First-principles data

Task: estimate the r2SCAN-D4/SMD//B3LYP-D4 result for water-induced Ga–P bond scission in aqueous Ga(OH)2(H2O)-PH2 (a molecular model of GaP) (2 further explicit waters, in pure water, hydrolysis) (remark: this method missed its lab check; the metal has fewer neighbors than in many solids, so may react far more easily than its film; the metal may hold too few waters; ωB97M-V's barriers on metals are below measured ones).
Answer: Gibbs free energy of activation ΔG‡ at 25 °C for the greatest climb from the reactants or any previously reached minimum 53.6 kJ mol⁻¹ and common logarithm of the transition-state theory (TST) rate per bond per second in pure water at 25 °C 3.4

Task: estimate the r2SCAN-D4/SMD//B3LYP-D4 result for the aqueous cleavage of the Si-N bond of Si(NH2)2(OH)-NHSiH3 (a cluster model of silicon nitride) by H2O2 (keeping its O-O bond) (3 further explicit waters, etchant at 1 mol/L, associative path) (remark: this method missed its lab check; ωB97M-V's Si-N barriers are far below those from measured etch rates).
Answer: Gibbs free energy of activation ΔG‡ at 25 °C for the greatest climb from the reactants or any previously reached minimum 52.8 kJ mol⁻¹ and log10 k (Eyring, per bond, k in s⁻¹, 25 °C, 1 M etchant) 3.5

Q: What does ωB97M-V/C-PCM//B3LYP-D4 give for hydrolytic cleavage of the silicon–carbon bond of the low-k organosilicate model compound Si(OSiH3)3-CH3 by H3O⁺ in aqueous acid (3 further explicit waters, etchant at 1 mol/L, direct path with no adduct) (remark: this method missed its lab check; probably too high, as the hydronium must stay beside the bond)?
A: The Gibbs free energy of activation ΔG‡ at 25 °C for the greatest climb from the reactants or any previously reached minimum is 197.9 kJ mol⁻¹ and the log10 k (Eyring, per bond, k in s⁻¹, 25 °C, 1 M etchant) is -21.9.

Q: What does ωB97M-V/C-PCM//B3LYP-D4 give for the aqueous cleavage of the Si-O bond of SiH3-OSiH3 (a cluster model of hydrogen silsesquioxane) by H3PO4 (3 further explicit waters, etchant at 1 mol/L, direct path with no adduct) (remark: this method missed its lab check; a lower path may exist)?
A: The Gibbs free energy of activation ΔG‡ at 25 °C for the greatest climb from the reactants or any previously reached minimum is 68.7 kJ mol⁻¹ and the log10 k (Eyring, per bond, k in s⁻¹, 25 °C, 1 M etchant) is 0.8.

Q: What does ωB97M-V/C-PCM//B3LYP-D4 give for H3PO4-mediated Si–N bond scission in the SiCN model cluster Si(NH2)3-N(CH3)SiH3 in water (3 further explicit waters, etchant at 1 mol/L, an alternative to the lowest path found, associative path) (remark: this method missed its lab check; ωB97M-V's Si-N barriers are far below those from measured etch rates)?
A: The Gibbs free energy of activation ΔG‡ at 25 °C for the greatest climb from the reactants or any previously reached minimum is 35.5 kJ mol⁻¹.

Q: What does ωB97M-V/SMD//B3LYP-D4 give for the aqueous cleavage of the Si-N bond of SiF3-NHSiH3 (a cluster model of silicon nitride) by NH2OH (by its O) (3 further explicit waters, etchant at 1 mol/L, an alternative to the lowest path found, associative path) (remark: this method missed its lab check; rough, as a constrained structure stands in for a saddle; ωB97M-V's Si-N barriers are far below those from measured etch rates)?
A: The Gibbs free energy of activation ΔG‡ at 25 °C for the greatest climb from the reactants or any previously reached minimum is 46.4 kJ mol⁻¹.

Q: What does LC-ωPBE-D3(BJ)/SMD//B3LYP-D4 give for the aqueous cleavage of the Si-O bond of Si(OH)-O at a corner of the prism Si6O9, on the edge between its two triangles, whose other corners bear H (a cluster model of SiO2) by HF2⁻ (3 further explicit waters, etchant at 1 mol/L, associative path) (remark: this method missed its lab check)?
A: The Gibbs free energy of activation ΔG‡ at 25 °C for the greatest climb from the reactants or any previously reached minimum is 65.0 kJ mol⁻¹ and the log10 k (Eyring, per bond, k in s⁻¹, 25 °C, 1 M etchant) is 1.4.

Q: What does LC-ωPBE-D3(BJ)/SMD//B3LYP-D4 give for the aqueous cleavage of the Ge-Si bond of GeH2(SiH3)-SiH3 (a cluster model of SiGe) by water (helped by HF) (3 further explicit waters, etchant at 1 mol/L, direct path with no adduct) (remark: this method missed its lab check; ωB97M-V's barriers for Ge and SiGe are far above those from measured etch rates)?
A: The Gibbs free energy of activation ΔG‡ at 25 °C for the greatest climb from the reactants or any previously reached minimum is 190.6 kJ mol⁻¹ and the log10 k (Eyring, per bond, k in s⁻¹, 25 °C, 1 M etchant) is -20.6.